HSE06 run on ordered Mo₁.₅W₀.₅N [Pmm2], uniaxial strain ∥ [001]: +1% finished: mean density of states in a window of roughly ±0.2 eV centred on EF = 0.283 states/eV per atom, strain energy = 1.855 meV/atom, σ_uniaxial (tensile > 0) = 4.748 GPa